First-principles data

Task: estimate the r²SCAN+rVV10 result for the reaction SiMe2Cl2 → SiC2H6* + Cl* + Cl* (in which further bonds part too; SiMe2Cl2 = dichlorodimethylsilane) on bare tungsten(110) (1.13 nm² supercell) (remark: this method missed its lab check on barriers).
Answer: transition-state energy relative to the adsorbed state 0.39 eV and transition-state energy relative to the separated reactants -0.45 eV